- Ba-Ag-Al-Sn compound Ba2Ag3Al4Sn in P-4m2: DFT-r2SCAN lattice constant a 4.617 Å, lattice parameter c 11.37 Å
- Mg-Pt-Cu-In compound MgPtCuIn in F-43m, point defect Ni_Cu, 1 in every 8 substituted: DFT-r2SCAN lattice constant a 6.368 Å, ⟨d⟩ from the doped site to its 8 NNs 2.732 Å, relative change in mean atomic volume -0.461 %
- Mo4S3Te5 in P1: r2SCAN+rVV10 lattice constant a 3.400 Å, length of lattice vector b 5.882 Å, lattice parameter c 14.11 Å
- Y2TaPt9 in P4/mmm: DFT-PBEsol lattice constant a 4.025 Å, lattice parameter c 12.08 Å
- Ge7S2Se4Te in R3m, point defect Sb_Te, 1 in every 4 substituted: DFT-r2SCAN lattice constant a 3.898 Å, lattice parameter c 74.74 Å, ⟨d⟩ from the doped site to its 6 NNs 2.911 Å, relative change in mean atomic volume -0.495 %
- In4NP2As in Pmm2, point defect Ge_P, 1 in every 8 substituted: DFT-r2SCAN lattice constant a 4.008 Å, length of lattice vector b 8.221 Å, lattice parameter c 5.716 Å, ⟨d⟩ from the doped site to its 4 NNs 2.571 Å, relative change in mean atomic volume 0.685 %
- TiAuAl in I4mm, In substituting for Al, 1 in 9: DFT-r2SCAN lattice constant a 2.959 Å, lattice parameter c 11.27 Å, ⟨d⟩ from the doped site to its 12 NNs 2.884 Å, relative change in mean atomic volume 1.656 %
- Nb2AlC MAX phase in P63/mmc, Sn substituting for Al, 25% Sn: DFT-r2SCAN lattice constant a 3.141 Å, lattice parameter c 13.95 Å, ⟨d⟩ from the doped site to its 12 NNs 3.065 Å, relative change in mean atomic volume 2.423 %
- HfTaSi2C4 in P3m1: DFT-r2SCAN lattice constant a 3.271 Å, lattice parameter c 10.93 Å
- Co-Ni-Cu-Al compound CoNi3Cu2Al6 in Amm2, point defect Ga_Al (next to 6 Al, 2 Cu and 6 Ni), 1 in every 12 substituted: DFT-r2SCAN lattice constant a 2.859 Å, length of lattice vector b 5.854 Å, lattice parameter c 17.24 Å, ⟨d⟩ from the doped site to its 14 NNs 2.671 Å, relative change in mean atomic volume 0.094 %
- In3GaP4 in R3m, Sb substituting for P (site 4 of 8), 1 in 24: DFT-r2SCAN lattice constant a 4.115 Å, lattice parameter c 80.91 Å, ⟨d⟩ from the doped site to its 4 NNs 2.737 Å, relative change in mean atomic volume 1.390 %
- francium lithium mercury selenide FrLiHgSe2 in I-4m2, point defect Cl_Se, 1 in every 10 substituted: DFT-r2SCAN lattice constant a 4.508 Å, lattice parameter c 14.98 Å, ⟨d⟩ from the doped site to its 4 NNs 2.875 Å, relative change in mean atomic volume 2.820 %